monoclinic Hf₂PtSi₂ (space group C2/m) by PBEsol => elastic-constant Debye temperature TD 322.3 K
L12 CrPt₃ by rev-vdW-DF2 => elastic-constant Debye temperature TD 327.5 K
hexagonal CCoGaMo (space group P6₃mc) by HSE06 => elastic-constant Debye temperature TD 517.3 K
triclinic AgBr₃ClGa (space group P1) by PBEsol => elastic-constant Debye temperature TD 99.12 K
tetragonal AsBaHMg (space group P4/nmm) by r2SCAN => elastic-constant Debye temperature TD 292.6 K
orthorhombic Ni₇Pt₅ (space group C222) by MEAM (force field) => elastic-constant Debye temperature TD 322.1 K
orthorhombic Al₃As₃BSb (space group Amm2) by MACE-MPA-0 (machine-learned potential) => elastic-constant Debye temperature TD 334.6 K
orthorhombic As₃GaSnZn (space group Imm2) by r2SCAN => elastic-constant Debye temperature TD 300.9 K
CsZnP (space group P-6m2) by BEEF-vdW => elastic-constant Debye temperature TD 241.5 K
orthorhombic IrNbSi (space group Pnma) by r2SCAN => elastic-constant Debye temperature TD 457.2 K
rhombohedral Ba₂FLiO₂ (space group R3̄m) by PBEsol => elastic-constant Debye temperature TD 221.0 K
rock-salt NZr by PBEsol => elastic-constant Debye temperature TD 683.4 K; vs experiment: Debye temperature 515 K (calorimetric)
tetragonal Au₂CuSn (space group P4/mmm) by PBEsol => elastic-constant Debye temperature TD 150.2 K
orthorhombic Pb₂S₃Sn (space group Pmmn) by SOGGA => elastic-constant Debye temperature TD 235.5 K
Ni3AgCu2Al2 (space group Pmmm) by HSE06 => elastic-constant Debye temperature TD 423.0 K
tetragonal BeCo₂Si (space group P4/mmm) by vdW-DF2 => elastic-constant Debye temperature TD 588.3 K
trigonal Cl₆InRbZn (space group P312) by r2SCAN => elastic-constant Debye temperature TD 179.9 K
AgScSiSe4 (space group I-4) by PBEsol => elastic-constant Debye temperature TD 161.3 K
tetragonal BeCdGeO₄ (space group I4̄) by r2SCAN => elastic-constant Debye temperature TD 446.1 K
cubic O₂Se (space group Fm3̄m) by rev-vdW-DF2 => elastic-constant Debye temperature TD 477.9 K
Ta2AgCo3Ni2 (space group Cmmm) by PBEsol => elastic-constant Debye temperature TD 428.9 K
Mg2SnGeP4 (space group I-4) by PBEsol => elastic-constant Debye temperature TD 343.7 K
Y2GaAl4Si (space group Amm2) by PBEsol => elastic-constant Debye temperature TD 382.1 K
hexagonal Ti (space group P6/mmm) by LDA => elastic-constant Debye temperature TD 458.2 K; vs experiment: Ti (P63/mmc): Debye temperature 420 K (low-temperature value)